Calculated properties

bare Ru(0001) versus α-cristobalite SiO2(101) with 4.9 Si-H per nm², initial uptake of tricarbonyl(trimethylenemethane)ruthenium after the inhibitor (dimethylamino)trimethylsilane (100 Pa; a full layer wherever it stays), gas-phase precursor at a pressure of 10 Pa
functional: transition-state theory on rev-vdW-DF2//r2SCAN+rVV10 (no better than guessing on published processes)
remark: this method missed its lab check on sticking probabilities; first steps on ideal surfaces, not a film's selectivity; this approach missed its lab check on selectivity; uptake on H-terminated cristobalite may be too high; uptake on Ru(0001) is rough
log10 of the uptake rate on Ru(0001) over that on H-terminated cristobalite (150 °C): 3.6
log10 of the uptake rate on Ru(0001) over that on H-terminated cristobalite (250 °C): 2.5
log10 of the uptake rate on Ru(0001) over that on H-terminated cristobalite (350 °C): 1.7